First-principles data

| crystal | space group | theory | result |
|---|---|---|---|
| SrSn | Pnma | DFT (r2SCAN) | Bader volume averaged over Sr sites 22.9 Å^3; Bader volume averaged over Sn sites 46.8 Å^3 |
| Sn$_5$O$_2$(PO$_4$)$_2$ | P$\bar{1}$, No. 2 | DFT (r2SCAN) | G-modulus 12.4 GPa; E-modulus 30.2 GPa; transverse contraction ratio 0.22; density 4.55 g/cm3; modulus of hydrostatic compression 17.1 GPa; elastic anisotropy (universal index) 1.5 |
| SrNb$_5$Se$_8$ | C2/m, No. 12 | DFT (r2SCAN) | Bader volume averaged over Sr sites 19.0 Å^3; Bader volume averaged over Nb sites 14.6 Å^3; Bader volume averaged over Se sites 25.3 Å^3 |
| Hf5In3B | P63/mcm | DFT (r2SCAN) | reflectance (λ = 450 nm) 49 %; reflectance (λ = 550 nm) 49 %; reflectance (λ = 633 nm) 53 %; reflectance (λ = 650 nm) 54 % |